DFT results

CH<sub>3</sub>CH<sub>2</sub>CH<sub>2</sub>CH(ads) → CH<sub>3</sub>CH<sub>2</sub>CH<sub>2</sub>C(ads) + H(ads) on the Ir(211) surface was studied in r2SCAN+rVV10//rev-vdW-DF2 (remark: not checked against measurements), where its reaction energy for separately adsorbed reactants and products equals -0.71 eV.